Simulation summary

crystal & symmetry & case & method & result \\
\hline
tetragonal Sn$_3$PdNi$_{12}$ & P4/mmm & - & PBEsol+DMFT & largest local d moment surviving at long times in the paramagnet 0.354 μB; maximum instantaneous local moment of a d shell 1.029 μB; effective mass enhancement 1.875 \\
rhombohedral PbMgSSe & R3m & at a pressure of 6 GPa & PBEsol & calculated energy gap 0.0 eV \\
orthorhombic UIrGe$_2$ & Immm & - & r2SCAN & magnetic moment per atom 0.6 μB/atom \\
SnPtS4 & Imma & - & PBEsol & directional harmonic mean hole mass ⟨1/m$_h$*⟩⁻¹ 0.636 m_0 \\